{"compound": "ScNbN2", "space_group": "P63/mmc", "system": "(11-20) surface, 7.6 Å film", "method": "r²SCAN+SOC", "remark": "doubtful: it includes the strain energy of another functional's geometry", "γ_surf [J m⁻²]": 3.1}
{"compound": "SnF3", "space_group": "Fm-3m", "system": "(001) surface, 8.7 Å film", "method": "r2SCAN", "γ_surf [J m⁻²]": 0.0}
{"compound": "PrC3O6H3", "space_group": "No. 160", "method": "r2SCAN", "theoretical largest spacing between adjacent energy levels near the Fermi level [eV]": 1.289, "theoretical energy of the lowest unoccupied state relative to the highest occupied state [eV]": 1.141}
{"compound": "(010)-oriented ZrGe surface", "space_group": "No. 63", "system": "t_film = 15.1 Å", "method": "PET-MAD-S 1.6 (machine-learned potential)", "γ_surf [J m⁻²]": 1.3}